HSE06 predicts that ZrS in P4/nmm (+3% biaxial strain in the (110) plane, other dimensions held) has a mean density of states in a window of roughly ±0.2 eV centred on EF of 0.501 states/eV per atom.

r²SCAN gives KTlC2O6 in R-3 a formation energy per atom of -1.48 eV per atom.

CHGNet 0.3.0 (machine-learned potential) gives Mg3S2Te in P-3m1 (-1% uniaxial strain along [11-20]) a volume per atom of 20.6 Å3/atom.

PET-OMAD-S+D3(BJ) (machine-learned potential) gives CuInGeS4 in I-4 a C44 of 36.37 GPa, a νH of 0.288, a polycrystalline P-wave velocity of 4.202 km s⁻¹, a vt (polycrystal) of 2.292 km s⁻¹ and a Debye temperature (elastic) of 276.9 K.